{"compound": "Sc2Bi3SbTe9", "space_group": "P1", "system": "neutral Sb-on-Bi antisite (site 3 of 3), 30-atom cell, from the pure elements", "method": "r2SCAN+D3(BJ)", "ΔEf [eV]": 0.3}
{"compound": "tetragonal YRuIrSi₂", "space_group": "I4̄m2, #119", "system": "point defect V_Y⁰, supercell size: 25 atoms", "method": "rev-vdW-DF2", "DOS near EF (about ±0.4 eV) [states/eV per atom]": 0.407}
{"compound": "MnC2O6", "space_group": "R-3", "system": "sheet, 2 layers", "method": "hybrid DFT (HSE06)", "magnetization M [μB/atom]": 0.3}
{"compound": "tetragonal RhSn₄", "space_group": "I4₁/acd, #142", "system": "(110) surface plane, 8.9 Å slab", "method": "SG4", "remark": "doubtful: it includes the strain energy of another functional's geometry", "surface energy [J m-2]": 0.9}
{"compound": "orthorhombic V₂RhPt₅", "space_group": "Pbam, #55", "method": "DFT-PBEsol", "DOS near EF (about ±0.4 eV) [states/eV per atom]": 1.044, "near-EF spin polarization [%]": 55.11, "max. atomic spin moment ms [μ_B]": 1.179}
{"compound": "rhombohedral Ag₅Al₃", "space_group": "R3m, #160", "system": "(112̄0) surface plane, 5.8 Å slab", "method": "HISS", "computed electronic band gap [eV]": 0.0}
{"compound": "La8Sn5Te", "space_group": "I-4", "method": "DFT (r2SCAN)", "unit-cell parameter a [angstrom]": 9.811, "unit cell dimension c [angstrom]": 9.810}
{"compound": "orthorhombic ordered Sn₀.₅Si₃.₅Ge₃C", "space_group": "Imm2, #44", "system": "point defect Cuᵢ⁰, supercell size: 32 atoms", "method": "DFT (r2SCAN)", "DOS near EF (about ±0.4 eV) [states/eV per atom]": 0.185}